Within r2SCAN+rVV10, the (311) surface of Hg2In5Te2 (Cmce) (remark: perhaps lowered by a distortion) is found to have a surface energy γ of 0.41 J/m^2. CdBeS2 (No. 33) was studied in r²SCAN, where its ρ equals 4.03 g/cm³, its E_hull (compound itself excluded from the hull) equals 30 meV per atom and its E_coh per atom equals 3.67 eV atom⁻¹. Within r2SCAN+rVV10, the (101) facet of Tb5Te6 (No. 12) is found to have an electron work function of 3.39 eV. Ti5Si4 (No. 92) was studied in r2SCAN, harmonic, where its max. phonon freq. (r2SCAN) equals 469 cm⁻¹, its lowest cell-doubling phonon frequency (r2SCAN, negative if imaginary) equals 61 cm⁻¹, its first phonon band gap edge ratio from r2SCAN (upper/lower, 1 when there is no gap) equals 1.04 and its volumetric heat capacity at 298 K in the harmonic approximation (r2SCAN) equals 2.334 MJ/(m³·K).